First-principles data

Ti<sub>2</sub>Ni<sub>2</sub>Au (P4/mbm) by SevenNet-l3i5 (machine-learned potential) -> K<sub>0</sub> 164 GPa
Ti3IrN (Pm-3m) by r2SCAN -> K<sub>0</sub> 226 GPa
Nb<sub>5</sub>CoZn<sub>4</sub> (P4/mmm) by PBEsol -> K<sub>0</sub> 166 GPa
VPt3 (Pmmn) by HSE06 -> K<sub>0</sub> 279 GPa
CoAuIn (Imma) by PET-OMat-S (machine-learned potential) -> K<sub>0</sub> 94 GPa
Hf<sub>2</sub>Pd<sub>3</sub>Ag (P4mm) by r2SCAN -> K<sub>0</sub> 164 GPa
PbHgSe<sub>2</sub> (Pnma) by PET-OMAD-S (machine-learned potential) -> K<sub>0</sub> 30 GPa
Mn<sub>4</sub>GaZn (Cmmm) by SevenNet-l3i5 (machine-learned potential) -> K<sub>0</sub> 136 GPa
monoclinic Ca₂LaRuO₆ (C2/m) by SevenNet-0 (machine-learned potential) -> K<sub>0</sub> 119 GPa
Mg<sub>4</sub>GaSn<sub>5</sub> (P4/mmm) by PBEsol -> K<sub>0</sub> 50 GPa
silicon(IV) selenide (P-3m1), on the lattice of SiS2 by r2SCAN+D3(BJ) -> K<sub>0</sub> 95 GPa
C7H3F2As (P21/m) by PET-MAD-S 1.6+D3(BJ) (machine-learned potential) (remark: doubtful: it relaxed to a cell whose proportions differ from the given one's by over 8%) -> K<sub>0</sub> 8 GPa
TaRh<sub>5</sub> (Cmmm) by r2SCAN -> K<sub>0</sub> 276 GPa
AgCu<sub>4</sub>S<sub>4</sub> (P-3m1) by PET-OMat-S (machine-learned potential) -> K<sub>0</sub> 80 GPa
La2PtNi3 (R-3m) by r2SCAN -> K<sub>0</sub> 122 GPa
Cs<sub>2</sub>FeF<sub>5</sub> (P4/mmm) by PET-OMat-S (machine-learned potential) -> K<sub>0</sub> 21 GPa